Task: estimate the r2SCAN+rVV10 result for SnTb₅Te₄ (I4/m, No. 87).
Answer: calculated density 8.09 g/cm³, energy relative to the most stable decomposition products 4 meV atom⁻¹ and DOS(E_F) 0.42 per eV per atom

Task: estimate the r2SCAN+rVV10 result for YGeTe3 (C2/m).
Answer: calculated density 5.71 g/cm³, energy relative to the most stable decomposition products 117 meV atom⁻¹, E_coh 3.94 eV per atom and DOS(E_F) 0.34 per eV per atom

Q: What does r2SCAN give for ZnSmCsTe₃ (Cmcm, No. 63)?
A: The calculated density is 5.34 g/cm³ and the energy relative to the most stable decomposition products is -15 meV atom⁻¹.
In experiments on it, the density is 5.575 g/cm³ (orthorhombic, 153 K, calculated from X-ray cell).

Q: What does r2SCAN+rVV10 give for Rh₃La₄ (I4̄3d, No. 220)?
A: The calculated density is 8.07 g/cm³, the energy relative to the most stable decomposition products is -11 meV atom⁻¹, the E_coh is 5.62 eV per atom and the DOS(E_F) is 0.72 per eV per atom.